tetragonal Cu5Zn4In (space group P4/mmm) / r²SCAN (remark: metallic, and in good metals electrons carry most of the heat) / Pugh's ratio B/G: 3.01 / speed of sound (longitudinal): 4.55 km/s / S-wave velocity VS: 2.18 km/s / average sound velocity: 2.46 km/s / θD: 309 K / minimum lattice thermal conductivity κ_min: 0.89 W/m-K